Simulation summary

(100) Fe13Ir3 surface (P4/mmm, #123) by DFT-r2SCAN -> surface energy 2.68 J/m2
(100) YBO3 surface (Pnma, #62) by r2SCAN+rVV10 -> surface energy 1.00 J/m2
(011) Ti6Ge5 surface (Ibam, #72) by DFT (LDA) -> surface energy 1.99 J/m2
(110) Ca16TiGe15O48 surface (P-1, #2) by DFT-r2SCAN -> surface energy 1.37 J/m2